Computed values

ωB97M-V/SMD//B3LYP-D4 with 12 explicit outer waters predicts that aqueous [Co(C3H4N2)2(H2O)4]³⁺ (octahedral, singlet, ligand bound by 2 ring N, protonated at ring N ×2; ligand, in any protonation state: imidazole) has a total intrinsic atomic orbital charge on the outer waters of 0.66 e.
rev-vdW-DF2//r2SCAN+rVV10 predicts that the ligand transfer F* + BF2Cl → Cl* + BF3, which hands Cl to a top La atom (originally bonded to 9 F) on (0001) surface of LaF3 (1.33 nm² surface cell) (remark: r2SCAN+rVV10 missed its lab check on barriers; a higher saddle may lie on the way; a lower path may exist) has an activation barrier (from the adsorbed state) of 0.29 eV, a transition-state energy (relative to the separated reactants) of -0.82 eV and a reverse barrier (from the adsorbed products) of 0.21 eV.
PBEsol on r2SCAN geometries predicts that Pd migration by the vacancy mechanism in WC (P-6m2) (on W's site, paired with a vacancy of W, rich limits set by the pure elements or spontaneous vacancies, ignoring other compounds) (remark: the same calculation in r2SCAN missed its lab check; diffusion in real samples may be far faster) has an activation energy of diffusion with equilibrium vacancies (W-rich) of 9.90 eV and an activation energy of diffusion with equilibrium vacancies (C-rich) of 9.40 eV.
HSE gives a pair made of a Ga-on-Zr substitution and a La-on-Zr substitution in monoclinic zirconium dioxide (P21/c) (charge -1, spin 1/2, about C1 symmetry, nucleus: Ga with 5 O at 1.91 to 2.05 Å, part of the defect, 2.89 Å from the atom with the most spin) (remark: this charge is never the stable one; the isotropic part lacks core polarization) an isotropic ⁶⁹Ga hyperfine coupling a of -39.9 MHz and an axial ⁶⁹Ga hyperfine coupling b (A∥ = a + 2b) of 0.47 MHz.
HSE06 ΔSCF on r2SCAN+rVV10 geometries gives a Si atom (bonded to 3 H, and to O of the surface) of intact adsorbed SiH3Cl on bare α-Al2O3(0001) (coverage 0.73 per nm²) (remark: its lab check passed, but had no case like this; partly dissociated, with a bond stretched by over 18%; at best metastable, as a reacted form is lower; a bond of the surface opens) a core-level Si 2p3/2 binding energy (from the vacuum level of the adsorbate-free surface, calibrated to one measured line) of 107.60 eV.
r2SCAN+rVV10 predicts that polar orthorhombic (Pca21) HfO2 with Ce on 12.5% of the cation sites (clamped to the polar phase's (111) plane at 0% biaxial strain, in its own lowest orientation, one quasi-random Hf28Ce4O64 cell) has a mean Bader charge of Ce of 2.41 e, a mean Bader charge of Hf of 2.73 e and a mean Bader charge of O of -1.35 e.
r²SCAN predicts that Sr interstitial in a-Si2N2O (charge state +1, ground-state site in each structural model, averaged over models) (remark: this method missed its lab check; a learned potential made the glass; charge or spin leaves the guest in some cells; the guest binds to a flaw of the glass in some cells) has a distance from Sr to its nearest atom of 2.36 Å.
r2SCAN molecular dynamics predicts that a recoiling N atom in GaN (P63mc) (wurtzite structure, bonded to 4 Ga, 192-atom cell at 0 K, kicked along [-0.79 -0.21 1 -0.34], 40° from pointing at a bonded neighbour, on a line that passes 1.2 Å from the Ga atom 1.5 Å ahead, one trajectory after a recoil of 42.8 eV) has a potential energy over the perfect crystal's (at 25.83 fs) of 19.59 eV, a potential energy over the perfect crystal's (at 39.42 fs) of 22.09 eV, a potential energy over the perfect crystal's (at 58.09 fs) of 27.42 eV, a potential energy over the perfect crystal's (at 87.38 fs) of 30.35 eV, a potential energy over the perfect crystal's (at 129.49 fs) of 28.83 eV and a potential energy over the perfect crystal's (at 195.67 fs) of 22.40 eV.